Simulation summary

| compound | space group | case | theory | formation enthalpy [eV/atom] | measured |
|---|---|---|---|---|---|
| trigonal MoZn9 | P-3m1, #164 | - | r²SCAN | 0.0 | - |
| cubic antiperovskite K3OCl | - | - | HSE06 | -1.4 | - |
| monoclinic K2Be2TeS4 | C2/m, #12 | - | r²SCAN | -1.0 | - |
| orthorhombic TlB2N2 | Pmc2_1, #26 | - | r2SCAN+rVV10 | -1.0 | - |
| trigonal PbInSnTe3 | P3m1, #156 | - | r2SCAN+rVV10 | -0.4 | - |
| CsNa2Sb | Pmmn | - | r2SCAN+rVV10 | -0.6 | - |
| K4WGeP4 | I222 | - | r2SCAN+rVV10 | -0.5 | - |
| tetragonal Sr2ScAsS2 | I4/mmm, #139 | - | r²SCAN | -2.0 | - |
| trigonal K2LiPb6 | P-3m1, #164 | - | r²SCAN | -0.2 | - |
| LiLuTe6 | Pm-3m | - | r2SCAN+rVV10 | -0.5 | - |
| LiRaH3 | Pm-3m | - | r²SCAN | -0.6 | - |
| hexagonal Cs2HfCl6 (cesium hafnium chloride) | P6_3mc, #186 | - | r²SCAN | -2.3 | - |
| tetragonal Ni2VS4 | I-42m, #121 | - | PBEsol | -0.6 | - |
| As8O11 | P1 | - | r²SCAN | -1.2 | - |
| D019 Fe3Ge | - | - | r²SCAN | 0.0 | - |
| orthorhombic BaMg4P | Cmcm, #63 | - | r²SCAN | -0.4 | - |
| V3Sn | Cmcm | - | r²SCAN | -0.1 | V3Sn (cubic, Pm-3n): formation enthalpy -66.9 kJ/mol (298 K) |
| monoclinic Li6In2AsP3 | C2, #5 | non-spin-polarized | r²SCAN | -0.7 | - |
| TlBaI3 | Pnma | - | r2SCAN+rVV10 | -1.5 | - |
| Y2TiAl3 | R-3m | - | r²SCAN | -0.5 | - |
| tetragonal Mn2PtAu | P4/mmm, #123 | - | PBE | -0.2 | - |
| rhombohedral LiYS2 | R-3m, #166 | - | HSE06 | -2.1 | - |
| TaRhGe | Pnma | - | r²SCAN | -0.6 | - |
| BaIn2Sb2 | R3m | - | r2SCAN+rVV10 | -0.6 | - |